SmCrS3 (Pnma), at 600 K by r2SCAN -> Λ_median of heat-carrying phonons 15 nm, median group velocity of heat-carrying phonons 2.7 km/s, median relaxation time of heat-carrying phonons 4.6 ps
orthorhombic CuGd2KS4 (Cmcm), calculated at 300 K by r2SCAN -> Λ_median of heat-carrying phonons 36 nm, median group velocity of heat-carrying phonons 2.2 km/s, median relaxation time of heat-carrying phonons 16 ps
epsilon-Al8Fe5, calculated at 600 K by r2SCAN -> Λ_median of heat-carrying phonons 1.3 nm, median group velocity of heat-carrying phonons 2.8 km/s, median relaxation time of heat-carrying phonons 0.58 ps
triclinic Co3Mg2O8 (P-1), calculated at 300 K by r²SCAN+U -> Λ_median of heat-carrying phonons 56 nm, median group velocity of heat-carrying phonons 4.5 km/s, median relaxation time of heat-carrying phonons 11 ps
orthorhombic Ba2Ge (Pnma), calculated at 300 K by r2SCAN -> Λ_median of heat-carrying phonons 13 nm, median group velocity of heat-carrying phonons 1.3 km/s, median relaxation time of heat-carrying phonons 9.1 ps
layered double perovskite CuLa2O6Sn, calculated at 600 K by r2SCAN -> Λ_median of heat-carrying phonons 15 nm, median group velocity of heat-carrying phonons 2.6 km/s, median relaxation time of heat-carrying phonons 5.1 ps
hexagonal AgCuFe2O4 (P-6m2), calculated at 300 K by r²SCAN+U -> Λ_median of heat-carrying phonons 64 nm, median group velocity of heat-carrying phonons 3.5 km/s, median relaxation time of heat-carrying phonons 19 ps
tetragonal GeMnSr (P4/nmm), calculated at 600 K by r²SCAN+rVV10 -> Λ_median of heat-carrying phonons 11 nm, median group velocity of heat-carrying phonons 2.2 km/s, median relaxation time of heat-carrying phonons 4.7 ps
monoclinic InSbSe (Cm), calculated at 600 K by r²SCAN+rVV10 -> Λ_median of heat-carrying phonons 23 nm, median group velocity of heat-carrying phonons 1.6 km/s, median relaxation time of heat-carrying phonons 13 ps
BaGeS2 (P21/c), at 600 K by r²SCAN+rVV10 -> Λ_median of heat-carrying phonons 2.5 nm, median group velocity of heat-carrying phonons 1.5 km/s, median relaxation time of heat-carrying phonons 1.7 ps
monoclinic As2LaP3 (P21/m), calculated at 600 K by r2SCAN -> Λ_median of heat-carrying phonons 4.9 nm, median group velocity of heat-carrying phonons 2.2 km/s, median relaxation time of heat-carrying phonons 2.3 ps
monoclinic CaO6W2 (C2/m), calculated at 600 K by r²SCAN+U -> Λ_median of heat-carrying phonons 10 nm, median group velocity of heat-carrying phonons 2.5 km/s, median relaxation time of heat-carrying phonons 4.3 ps